First-principles data

[r²SCAN+rVV10] clean W(110), Mo(CO)6 adsorbed on a full inhibitor layer of 1,3-dimethylimidazol-2-ylidene (bound by IMe → C5H7N2* + ½ H2; 3.4 per nm²), less one molecule per cell,, simulation cell cross-section 1.48 nm² (remark: the adsorbed molecule has taken so much charge that it has all but reacted): closest approach of the molecule's C to any surface W atom = 1.97 Å, vertical distance of the precursor's Mo above the undisturbed layer's highest heavy atom = -1.7 Å, adsorbate net charge from Bader analysis = -4.07 e